Simulation summary

Within transition-state theory on optB88-vdW//r²SCAN+rVV10 (no better than guessing on published processes), the initial uptake of (1-ethyl-1,4-cyclohexadiene)(ethylbenzene)ruthenium after the inhibitor (dimethylamino)trimethylsilane (100 Pa; a layer with a one-molecule gap in each cell wherever it stays, which leaves SiOCH with none) on clean Ru(0001) vs. SiOCH modelled as methylated a-SiO₂ with 2.8 Si-CH₃/nm² and 1.4 OH/nm² (precursor at 10 Pa) (remark: r2SCAN+rVV10 missed its lab check on sticking probabilities; first steps on ideal surfaces, not a film's selectivity; one patch of a glass that a learned potential made; the limits are for a further step that takes 1 s or no time; the slab may have a lower form; this approach missed its lab check on selectivity; uptake on Ru(0001) may be too high; uptake on SiOCH may be too low) is found to have a lower bound on the base-10 logarithm of the uptake rate on Ru(0001) relative to SiOCH at 150 °C of 8.7, a lower bound on the base-10 logarithm of the uptake rate on Ru(0001) relative to SiOCH at 250 °C of 7.1, a lower bound on the base-10 logarithm of the uptake rate on Ru(0001) relative to SiOCH at 350 °C of 4.0, an upper limit of log10(R_Ru(0001)/R_SiOCH) for uptake at 150 °C of 10.7, an upper limit of log10(R_Ru(0001)/R_SiOCH) for uptake at 250 °C of 12.4 and an upper limit of log10(R_Ru(0001)/R_SiOCH) for uptake at 350 °C of 12.8.